r2SCAN ΔSCF on r2SCAN+rVV10 geometries predicts that an O atom (in a molecule with no bond to the surface; bonded to C and P; one of 3 alike) of intact adsorbed PO(OMe)3 on OH-terminated α-cristobalite SiO2(101) bearing 4.9 single Si–OH groups per square nanometer (0.61 nm⁻² coverage) (remark: its lab check passed, but had no case like this) has an O 1s binding energy (referenced to the vacuum level of the adsorbate-free surface, calibrated to one measured line) of 539.34 eV, a binding energy offset of the oxygen 1s photoemission peak from the substrate's own peak of 1.37 eV, an O 1s core-level shift excluding final-state screening, relative to the same line of the substrate of 1.12 eV and a core-hole screening contribution to the O 1s BE shift relative to the substrate signal of 0.25 eV.

r2SCAN ΔSCF on r2SCAN+rVV10 geometries gives a surface O atom (bonded to 3 Al, and to Si of the adsorbate; 0.1 Å above the adsorbate-free surface's top heavy atom) beside intact adsorbed SiF2 on bare, unpassivated (0001) surface of the α polymorph of Al2O3 (0.73 nm⁻² coverage) (remark: its lab check passed, but had no case like this; partly dissociated, with a bond stretched by over 18%; at best metastable, as a reacted form is lower) an O 1s binding energy (referenced to the vacuum level of the adsorbate-free surface, calibrated to one measured line) of 536.91 eV, a binding energy offset of the oxygen 1s photoemission peak from the substrate's own peak of 1.58 eV, an O 1s core-level shift excluding final-state screening, relative to the same line of the substrate of 1.37 eV and a core-hole screening contribution to the O 1s BE shift relative to the substrate signal of 0.21 eV.

r²SCAN predicts that an O_N-H_i pair in wurtzite GaN (spin-polarized, total moment 0 μB at charge state +2 and 1 μB at charge state +1, not the lowest-energy structure but a metastable one at charge state +2) (remark: one charge is never the lowest (negative U); the pair isn't bound at some charges; from an extrapolated curve; such barriers missed their lab check, and real ones can be far lower) has a classical barrier for electron capture at charge state +2 (configuration-coordinate diagram) of 0.18 eV, an E_b (Marcus), electron capture, q = +2 of 0.19 eV and a Marcus barrier height for hole trapping at the defect with charge +1 of 0.41 eV.

DD-r2SCAN gives Mg on Ti's site in anatase TiO2 (space group I41/amd) (net spin 2 μB at charge +2 and 1 μB at charge +1) (remark: the same atoms are lower as another defect) a total mass-weighted distortion ΔQ (+2/+1) of 2.27 amu^½ Å and a largest atomic displacement between the +2 and +1 charge states of 0.17 Å.

r2SCAN+rVV10//rev-vdW-DF2 predicts that the reaction Zr(CH3O)(MeCp)2(CH3)(g) + 3 Al(C2H5)3(g) → ZrAl3(s) + 2 cyclo[C(CH2)CHCHCHCH](g) + 9 C2H4(g) + CO(g) + 13/2 H2(g) + CH4(g) (remark: this method missed its lab check, putting depositions too far uphill) has a reaction energy from total electronic energies of 14.82 eV, a ΔG_rxn (200 °C, each gas at 1 bar) of 3.31 eV, a ΔG_rxn (300 °C, each gas at 1 bar) of 1.30 eV and a ΔG_rxn (400 °C, each gas at 1 bar) of -0.69 eV.

RPBE at r2SCAN's lattice gives a Ti_Hf-H_i pair in monoclinic HfO2 (charge state 0, C1 symmetry) a H-O bond distance at the defect site of 0.992 Å and a d(H···O) from the defect H to the closest acceptor it faces of 1.785 Å.

r2SCAN+rVV10 predicts that the etch step *OH + *OH → *O + H2O(g) (H2O forming from OH and a neighbouring OH; once the site has reacted with 2 HF) on bare wurtzite ZnO(10-10) (1.34 nm² cell) (remark: not checked against measurements; other bonds change too; the initial surface may have a lower form) has a reaction energy (to the separated products, at the best site found) of 1.62 eV.

DD-r2SCAN gives a Si_B-Si_B pair in c-BN (lowest-energy structure taken separately for each charge) (remark: the pair may not be bound; not checked against measurements) a relaxation volume in charge state +2 with the Fermi level at the valence band maximum of 13.8 Å^3, a relaxation volume of the defect with charge +2, electron chemical potential at the CBM of 15.0 Å^3, a lowest (most negative or least positive) strain derivative of the formation energy among defect orientations, (001) biaxial tension, charge state +2, Fermi level at the valence band maximum of -557 meV/%, a largest (most positive) strain derivative of the formation energy among defect orientations, (001) biaxial tension, charge state +2, Fermi level at the valence band maximum of -553 meV/%, a strain sensitivity of the defect formation energy under [110] uniaxial tensile stress, signed minimum over orientations (q = +2, Fermi level at VBM) of -281 meV/% and a max ∂E_form/∂ε for [110] uniaxial stress, tension positive, maximum taken over orientations, charge state q = +2, ε_F = VBM of -277 meV/%.

DD-PBE0 on HSE06 geometries gives a C_N-Ga_Al pair in wurtzite AlN (charge +1, spin 1, about C1 symmetry, nucleus: Al with 3 N at 1.85 to 1.89 Å and 1 C at 1.98 Å, 1.98 Å from the atom with the most spin) (remark: the isotropic part lacks core polarization) an isotropic ²⁷Al HFCC of -18.8 MHz and a ²⁷Al anisotropic hyperfine constant b (A∥ = a + 2b) of 2.28 MHz.

r2SCAN+rVV10 gives a bilayer of PtSSe (S-Pt-Se from the bottom) on PtSSe (Se-Pt-S from the bottom) with its upper layer shifted 1/6 of the cell's long diagonal from AcB BcA stacking (sites lettered from the bottom, anions in capitals, AcB CaB is at 1/3) (remark: not checked against measurements) an energy relative to AcB CaB stacking of 78.67 meV per unit cell, a d_int (distance between the layers' facing atomic planes) of 3.356 Å and an electrostatic potential offset between vacuum plateaus (top minus bottom) of -14.3 mV.

r2SCAN with half a core hole gives an O atom (neighbours In at 2.10 Å (which has 5 O), In at 2.14 Å (5 O), In at 2.18 Å (5 O); 2.86 Å from the defect) at an O vacancy (charge +2; the missing O was bonded to 4 In; nearest metals In at 2.2 Å, In at 2.4 Å, In at 2.7 Å, In at 2.7 Å and In at 3.3 Å) in amorphous indium-gallium oxide (3:1 In:Ga) (remark: such values missed their lab check; a learned potential made the glass; includes a lasting rearrangement of the glass) an O K-edge XAS onset shift vs. the same atom in the defect-free structure of -0.84 eV and an O K-edge XAS spectral centroid relative to that of the same atom in the absence of the defect of 0.06 eV.

r²SCAN predicts that a B_Si-O_N pair in sinoite (Si2N2O) (charge 0, C1 symmetry, atom: the defect's O, with 2 Si as neighbours) has a largest eigenvalue of the on-site force-constant matrix (all other atoms held fixed) of 45.6 eV/Å², an intermediate principal value of the onsite force-constant tensor Φ_ii (all other atoms clamped) of 17.7 eV/Å² and a self-force constant along the softest principal axis with the rest of the lattice frozen of 6.89 eV/Å².

LC-ωPBE-D3(BJ)/SMD//B3LYP-D4 gives B–O bond breaking by H2PO4⁻(aq) in the B(OH)F-OSi(OH)3 cluster model of borosilicate glass (with 3 extra explicit water molecules and 1 M etchant, via an associative route) (remark: this method missed its lab check) a free energy of the pre-reaction complex with respect to the isolated reactants at 25 °C of 2.9 kJ mol⁻¹, a Gibbs free energy change for forming the intermediate adduct from the separated reactants at 25 °C of -26.8 kJ mol⁻¹, a G_rel of transition state 2 (H transfer and B–O bond rupture, 25 °C, zero at the isolated reactants) of 19.9 kJ mol⁻¹ and a free energy of the product complex with respect to the isolated reactants at 25 °C of -14.5 kJ mol⁻¹.

B2GP-PLYP-D3(BJ)//ωB97X-D3(BJ) gives the gas-phase dipolar dissociation e⁻ + CoCl2·THF → CoCl·THF⁺ + Cl⁻ + e⁻ (thf: tetrahydrofuran) (remark: not checked against measurements) a 0 K thermochemical limit for the reaction of 7.15 eV.

rev-vdW-DF2 predicts that the band of the antisymmetric N-H stretch of NH2 bonded to Hf (the lower in wavenumber of 2 such; one mode per cell) at the reacting site before the step N-HfCl(NH2)2* + NH3 → N-Hf(NH2)3* + HCl (earlier: HfCl4 binds at N-H and loses Cl as HCl, then NH3 replaces the grafted group's Cl with NH2, releasing HCl (twice)) on β-Si3N4(0001) with NH2 and NH coverages of 6.0 and 6.0 nm⁻² (computational cell 1.5 nm² in area) has a ⟨d⟩ of the stretching bonds of 1.028 Å.

harmonic transition-state theory on rev-vdW-DF2 predicts that silicon-assisted abstraction MoF5* + Si* → MoF4* + SiF* on Mo(110) precovered with 10.7 Si per nm² (slab area 1.12 × 10⁻¹⁴ cm² per cell) (remark: this method missed its lab check on clean surfaces' barriers; a ligand has nearly left the adsorbed molecule; an adsorbed state may be short-lived; the surface itself rearranges; the path may rise further; only an estimate, as no saddle converged; may be too fast, as any rise to the separated fragments isn't counted) has a log10 of the site-normalized forward rate constant in s⁻¹ at unit coverages, 200 °C of 0.1, a log10 of the site-normalized forward rate constant in s⁻¹ at unit coverages, 300 °C of 2.2 and a log10 of the site-normalized forward rate constant in s⁻¹ at unit coverages, 400 °C of 3.6.